Pb5STe4 (I4/mmm) / GGA-PBE / lattice constant a 4.583 Å / lattice constant c 32.27 Å / density 7.734 g/cm³ / mean distance to the nearest neighbour 3.154 Å / shortest distance from S to its first shell of neighbours 2.981 Å / longest distance from S to its first shell of neighbours 3.241 Å